First-principles data

We ran r2SCAN meta-GGA on an O atom (neighbours Ga at 1.85 Å (which has 4 O), Ga at 1.89 Å (4 O), Zn at 1.93 Å (4 O); 3.27 Å from the defect) at an O vacancy (charge +2; the missing O was bonded to 2 In and 1 Zn; nearest metals In at 2.2 Å, Ga at 2.4 Å, Zn at 2.7 Å, Ga at 3.0 Å and In at 3.0 Å) in amorphous InGaZnO<sub>4</sub> (a-InGaZnO<sub>4</sub>) (remark: such values missed their lab check; a learned potential made the glass) and found that its quadrupole coupling C_Q of ¹⁷O is 5.42 MHz and its field-gradient asymmetry η is 0.73.
When an O atom (bonded to 1 In, 2 Ga and 1 Zn at 1.87 to 2.30 Å) in amorphous In-Ga-Zn oxide (In:Ga:Zn = 2:2:1) (defect-free, quenched sample 3) is calculated with HSE06 on r2SCAN geometries (remark: such values missed their lab check; a learned potential made the glass), the quadrupole coupling C_Q of ¹⁷O is -2.73 MHz.
When an O atom (bonded to 4 In; 2.79 Å from the defect) at interstitial H (charge -1; as H on metal; nearest metals In at 1.9 Å, In at 2.2 Å, In at 2.6 Å, In at 3.2 Å and In at 3.3 Å) in amorphous In-Ga-Zn oxide (In:Ga:Zn = 10:1:1) is calculated with r2SCAN meta-GGA (remark: such values missed their lab check; a learned potential made the glass; usually not the lowest form at this charge), the quadrupole coupling C_Q of ¹⁷O is 2.23 MHz and the field-gradient asymmetry η is 0.71.
When an O atom (bonded to 1 In and 3 Zn; 2.54 Å from the defect) at interstitial H (charge -1; as H on metal; nearest metals Zn at 1.7 Å, In at 2.0 Å, Zn at 2.4 Å, Zn at 3.1 Å and Ga at 3.3 Å) in amorphous In-Ga-Zn-O (In:Ga:Zn = 1:1:4) is calculated with HSE06 on r2SCAN geometries (remark: such values missed their lab check; a learned potential made the glass; usually not the lowest form at this charge), the quadrupole coupling C_Q of ¹⁷O is 2.48 MHz.
We ran HSE06 on r2SCAN geometries on an O atom (bonded to 2 In and 1 Ga; 3.00 Å from the defect) at interstitial H (charge -1; as H on metal; nearest metals Zn at 1.8 Å, In at 1.8 Å, Ga at 2.6 Å, Zn at 2.9 Å and Zn at 3.0 Å) in amorphous In-Ga-Zn-O (In:Ga:Zn = 1:3:2) (remark: such values missed their lab check; a learned potential made the glass; usually not the lowest form at this charge) and found that its quadrupole coupling C_Q of ¹⁷O is 5.01 MHz.
When an O atom (bonded to 1 In and 2 Ga; 3.93 Å from the defect) at an O vacancy holding one H (charge -1; as H on metal; the missing O was bonded to 1 In and 2 Ga; nearest metals Ga at 1.9 Å, In at 2.0 Å, Ga at 2.4 Å, Ga at 3.4 Å and Ga at 3.6 Å) in amorphous oxide of In and Ga in the atomic ratio 1:5 is calculated with r2SCAN meta-GGA (remark: such values missed their lab check; a learned potential made the glass; metals trap two of the electrons, and in HSE06 such forms are almost never as stable as charge +1), the quadrupole coupling C_Q of ¹⁷O is 4.62 MHz and the field-gradient asymmetry η is 0.40.
When an O atom (bonded to 2 In and 1 Ga; 2.81 Å from the defect) at an O vacancy (charge +2; the missing O was bonded to 1 In, 1 Ga and 2 Zn; nearest metals Zn at 2.6 Å, Zn at 2.9 Å, Ga at 3.1 Å, In at 3.1 Å and In at 3.4 Å) in amorphous In-Ga-Zn-O (In:Ga:Zn = 3:1:2) is calculated with r2SCAN meta-GGA (remark: such values missed their lab check; a learned potential made the glass; includes a lasting rearrangement of the glass), the quadrupole coupling C_Q of ¹⁷O is 4.15 MHz and the field-gradient asymmetry η is 0.76.
When an O atom (of a hydroxyl; neighbours Ga at 1.95 Å (which has 5 O), Ga at 1.99 Å (6 O), Zn at 2.38 Å (5 O); H at 0.973 Å; 0.97 Å from the defect) at an O vacancy holding two H (charge +2; as one H on metal and a hydroxyl; the missing O was bonded to 4 In; nearest metals In at 2.0 Å, In at 2.3 Å, In at 2.4 Å, In at 2.7 Å and In at 3.6 Å) in amorphous In-Ga-Zn oxide (In:Ga:Zn = 2:1:1) is calculated with HSE06 on r2SCAN geometries (remark: such values missed their lab check; a learned potential made the glass), the quadrupole coupling C_Q of ¹⁷O is -6.03 MHz and the field-gradient asymmetry η is 0.57.